Ir single atom + V_Se(top) + V_Se(bottom), same column, in free-standing 1H-MoSe2 monolayer; rev-vdW-DF2 on r2SCAN+rVV10 geometries (remark: the same calculation in r2SCAN+rVV10 missed its lab check); binding energy at the most stable site, relative to the free atom (positive = bound) 5.71 eV; transition-state energy for penetration relative to the free atom -5.21 eV; most favorable site energy, adatom on the perfect sheet as reference -2.55 eV; energy at the top of the pass-through path measured from the adatom state on the pristine monolayer -2.05 eV
SiHCl3/c-TaN(100), clean surface, distorted, coverage 0.65 per nm², intact; rev-vdW-DF2 (remark: the same calculation in r2SCAN+rVV10 missed its lab check; partly dissociated, with a bond stretched by over 18%; the thin slab distorts; the surface is metastable, as it has a lower form; at best metastable, as a reacted form is lower in r2SCAN+rVV10); binding energy to the surface (negative if bound) -2.77 eV
clean CoSi2(111) surface terminated by a Si-Co-Si trilayer, etch step HF(g) → F (on 1 Si) + H (on 1 Co and 1 Si) (HF breaking its H-F bond), 1.10 nm² cell; rev-vdW-DF2//r2SCAN+rVV10 (remark: not checked against measurements); E_ads before reaction (negative = bound) -0.22 eV; reaction energy from the separated reactants to the product -1.56 eV
GaN(0001), with OH on three in four of the top Ga atoms and H2O on the rest, after adsorbing 5.7 HCl per nm², 1.05 nm² cell; r2SCAN+rVV10 (remark: a rebuilt layer, which a real surface needn't reach; from a provisional projection; the polar slab has an unscreened field; the starting surface has a lower form); mean pre-modification ICOHP of the unbroken back bonds to N for a lifted surface Ga atom that binds 1 added Cl -5.64 eV; mean ICOHP of unbroken Ga–N backbonds after surface modification (lifted surface Ga bound to 1 added Cl) -4.25 eV
4H-silicon carbide, point defect Si_i, 4H polytype, charge -2, C1 symmetry, local vibrational mode: the 3rd highest of 4 found about its light atoms, in a phonon gap; RPBE at r2SCAN's lattice (remark: its lab check passed, but had no case like this; further local modes may be missing); mode frequency (harmonic) 701 1/cm
LaOs2Si2 in I4/mmm; DFT-r2SCAN (remark: not checked against measurements); ρ₀λ product along a (constant mean free path approximation) 22.9 ×10⁻¹⁶ Ω m²; c-axis ρ₀λ figure of merit in the constant-mean-free-path approximation 10.0 ×10⁻¹⁶ Ω m²; ρλ averaged over directions at constant λ 16.1 ×10⁻¹⁶ Ω m²
L12 Al3Sc(111) / 4 atomic planes of W2N (fcc metal with ordered N in half of its octahedral holes)(001) / L12 Al3Sc(111) junction, listed from the bottom up, matched at 3:5:3 surface cells, strained by up to 3.1%, close-packed rows parallel, the two leads twinned; DFT-PBEsol (remark: the same calculation in r2SCAN missed its lab check; an idealized interface); W_adh of the upper Al3Sc on W2N 2.91 J/m2
the aqueous cleavage of the Si-N bond of Si(NHSiH3)3-NH2 (a cluster model of silicon nitride) by H2PO4⁻, 3 further explicit waters, etchant at 1 mol/L, associative path; LC-ωPBE-D3(BJ)/SMD//B3LYP-D4 (remark: this method missed its lab check); free energy of the pre-reaction complex with respect to the isolated reactants at 25 °C 11.4 kJ mol⁻¹; G(TS1) − G(separated reactants) for Si–O formation at 25 °C 34.7 kJ mol⁻¹; G_rel of the intermediate (adduct, 25 °C, separated reactants as reference) -15.4 kJ mol⁻¹; G(TS2) − G(separated reactants) for the Si–N bond-breaking step at 25 °C -8.7 kJ mol⁻¹; ΔG(separated reactants → product complex) at 25 °C -58.7 kJ mol⁻¹